Simulation summary

MgZrS2 in P4/mmm, wavelength: 633, thickness: 10 by GGA-PBEsol -> redness (a*) 4, b* (yellowness/blueness) 24, C* (CIE L*C*h) 25, total solar absorptance of a smooth, flat surface 37 %, daylight transmittance at a film thickness of 10 nm 65 %, hyperbolic window width ΔE 0.00 eV
PdZrSe2 in P3m1 by r2SCAN meta-GGA -> formation energy from the elements -1.06 eV/atom
hexagonal tungsten bronze RbW3O9 in P6/mmm by r2SCAN meta-GGA -> formation energy from the elements -2.38 eV/atom
ThAuSi in P-6m2 by linear response in PBEsol -> EPC constant λ 1.26